Calculations on MnS$_{2}$ (manganese disulfide) [R-3m] with DFT (LDA) (remark: doubtful: it relaxed to a cell whose proportions differ from the given one's by over 8%) yield an orbital moment of the most magnetic element of 0.001 μ_B. Calculations on an atomically thin sheet of CrGa$_{2}$S$_{4}$ [P-3m1] (1L) with r2SCAN+rVV10 (remark: doubtful) yield an orbital moment of the most magnetic element of -0.019 μ_B. Calculations on α-iron with DFT-PBEsol yield an orbital moment of the most magnetic element of 0.044 μ_B. Calculations on VCr3Pt12 [Im-3m] with DFT (r2SCAN) yield an orbital moment of the most magnetic element of 0.109 μ_B, a mixing energy relative to VPt$_{3}$ and CrPt$_{3}$ in the Pm-3m structure of -14.62 meV atom⁻¹, a Voigt-Reuss-Hill Poisson ratio ν$_{VRH}$ of 0.310, a v$_{L}$ (polycrystal) of 4.628 km/s, an isotropic aggregate V$_{S}$ of 2.429 km/s and a Θ$_{D}$ (elastic) of 329.6 K. Calculations on CoFe [Pm-3m] with DFT-PBEsol yield an orbital moment of the most magnetic element of 0.055 μ_B.